Computed values

We ran DFT (r2SCAN) on orthorhombic O4 Rb3 Re1 (Imm2) (+1.2% uniaxial strain parallel to [001]) and found that its volume is 22.2 Å³/atom.